| Formula | Space group | Theory | Plasma frequency [eV] | RMS Fermi velocity [×10⁵ m/s] | Electrical resistivity times electron MFP [×10⁻¹⁶ Ω m²] | Lowest plasma frequency ωp [eV] | Largest principal plasma frequency [eV] | ρλ product along the best axis [×10⁻¹⁶ Ω m²] |
|---|---|---|---|---|---|---|---|---|
| YSc2Rh3 | P4/mmm | r²SCAN | 4.64 | 6.44 | 15.8 | 4.43 | 5.04 | 13.1 |